Simulation summary

Within PBEsol, a neutral vacant aluminum site in RuCoAl (F4̄3m) (24-atom cell, from the pure elements) is found to have a formation enthalpy of 0.50 eV.

Nb substituting for Fe in Fe3Ge (Pm-3m) (1 in 24) was studied in r2SCAN, where its D(E) averaged from about 0.4 eV below to about 0.4 eV above E_F equals 0.445 states/eV per atom, its spin polarization P close to the Fermi level equals -10.32 %, its net spin magnetisation per cell equals 59.83 Bohr magnetons and its maximum local spin moment equals 2.828 Bohr magnetons.

A silver-for-titanium substitution in NiAs-type TiSe (P6₃/mmc) (1 in 18) was studied in HSE06, where its D(E) averaged from about 0.4 eV below to about 0.4 eV above E_F equals 0.464 states/eV per atom.

A neutral Zr vacancy (site 2 of 2) in Zr4SnC2Se (P-6m2) (32-atom cell, from the pure elements) was studied in SevenNet-0 (machine-learned potential), where its formation enthalpy equals 3.61 eV.

Within PET-OMat-S (machine-learned potential), a germanium-for-tin substitution (next to 2 Bi, 6 Sc and 4 Sn) in Sc₂Sn₃Bi (I4₁/amd) (1 in 12) is found to have a ΔE_sub of 0.10 eV.

Fe₆Si (R3̄m) was studied in PBEsol, where its D(E) averaged from about 0.4 eV below to about 0.4 eV above E_F equals 0.930 states/eV per atom, its spin polarization P close to the Fermi level equals 27.20 % and its maximum local spin moment equals 2.303 Bohr magnetons.

Within PBEsol, a slab model of the (101) surface of WGe₂ (about 12 Å thick) is found to have a length of lattice vector a of 3.305 Å, a b lattice parameter of 8.834 Å, an average nearest-neighbor distance of 2.640 Å and a thickness excluding van der Waals radii of 11.20 Å.

Ba₂AlBiO₆ (Fm3̄m) was studied in SevenNet-l3i5 (machine-learned potential), where its polycrystalline longitudinal sound velocity equals 5.739 km/s, its polycrystalline transverse sound velocity equals 3.405 km/s and its θ_D^el equals 465.3 K.

Y₃PtPd₂Sn₃ (P6̄2m) was studied in PBEsol (remark: without LO-TO splitting), where its ω_max(Γ) equals 184 cm⁻¹.

Within PET-OMat-S+D3(BJ) (machine-learned potential), a manganese-for-zinc substitution in zinc-blende ZnS (F4̄3m) (1 in 16) is found to have a ΔE_sub of 0.37 eV.

FeCo3Ni8 (P-31m) was studied in PBEsol, where its polycrystalline transverse sound velocity equals 3.423 km/s and its θ_D^el equals 520.5 K.

K3Sb2 (C2/c) was studied in PBEsol, where its softest optical mode frequency at q = 0 (negative if unstable) equals 41.33 cm⁻¹.

Within HSE06, Pd5Ag2Bi (C2/m) is found to have a D(E) averaged from about 0.4 eV below to about 0.4 eV above E_F of 0.291 states/eV per atom.

Within PBEsol+DMFT, Mn₃Pt (Pm3̄m) is found to have a largest persistent d-electron local moment in the paramagnet of 1.391 Bohr magnetons and a largest unscreened (instantaneous) d-shell local moment of 2.463 Bohr magnetons.

Within r2SCAN+D3(BJ), a neutral Ag vacancy (site 3 of 3) in Ag5Al (P4/mmm) (24-atom cell, Ag-rich) is found to have a formation enthalpy of 1.04 eV.

The (001) surface of CeO (Fm-3m) (14.8 Å film) was studied in PBEsol, where its E_surf equals 1.26 J m-2.